DFT results

Al2O3 on As-terminated In0.5Ga0.5As(001), Ga atom (bonded to 1 O at 1.81 Å and 3 As at 2.55 to 2.65 Å; bonded to the added O; 2.0 Å into the In0.5Ga0.5As from the interface) at an As dangling bond (backed by one Al, one Ga and one In) with O in place of the As (charge 0; 0.7 Å into the In0.5Ga0.5As from the interface) in a stack by hybrid DFT (HSE06) (remark: one small model of the interface; the alloy is an ordered stand-in) -> gallium partial atomic charge (IAO scheme, ground state) 0.50 e
Al2SiO5/GaN(0001) stack, Ga atom (bonded to 3 N at 1.89 to 1.91 Å and 1 Cl at 2.40 Å; bonded to the added Cl; 1.2 Å into the GaN from the interface at the Ga face (0001) of GaN) at a Ga dangling bond (backed by three N) with added Cl (charge +2; at the interface at the Ga face (0001) of GaN) in a stack by hybrid DFT (HSE06) (remark: one small model of the interface; includes a wider rearrangement of the stack; atoms move off their sites) -> gallium partial atomic charge (IAO scheme, ground state) 0.85 e
SiO2/GaN stack with interfaces on the polar GaN faces, Ga atom (bonded to 2 N at 1.91 to 1.94 Å and 1 Ga at 2.47 Å; 2.5 Å from the defect's centre; 1.4 Å into the GaN from the interface at the Ga face (0001) of GaN) at an N vacancy with added F (charge 0; 0.2 Å into the GaN from the interface at the Ga face (0001) of GaN) in a stack by hybrid DFT (HSE06) (remark: one small model of the interface) -> gallium partial atomic charge (IAO scheme, ground state) 0.66 e
a-Al2O3/a-InGaZn4O7 stack, Ga atom (bonded to 5 O at 1.88 to 2.02 Å; bonded to the added O; 0.3 Å into the amorphous InGaZn4O7 from the interface) at interstitial O (charge -2; 0.6 Å into the amorphous Al2O3 from the interface) in a stack by hybrid DFT (HSE06) (remark: one small model of the interface; includes a wider rearrangement of the stack) -> gallium partial atomic charge (IAO scheme, ground state) 1.07 e